DFT results

Sc5Mo2 (C2/m, #12)
functional: r2SCAN meta-GGA
remark: with most of the surface rearranged
ECS flatness: 1.05
particle sphericity from the Wulff construction: 0.94

V3WAl2C2 (P63/mmc, #194)
functional: r2SCAN meta-GGA
mean atomic volume: 12.2 Å3/atom